First-principles data

compound; space group; case; functional; Bader effective charge of an individual N atom at a distance of 3.7 Å from the defect center [e]; Bader effective charge of an individual N atom at a distance of 4.3 Å from the defect center [e]; Bader effective charge of an individual N atom at a distance of 4.8 Å from the defect center [e]; Bader effective charge of an individual N atom at a distance of 5.0 Å from the defect center [e]
beta-silicon nitride; P63/m, No. 176; Ge incorporated on the Si sublattice complexed with C incorporated on the N sublattice, charge +1, on the N site with 3 Si at 1.73 Å; r2SCAN; -2.34; -2.32; -2.33; -2.33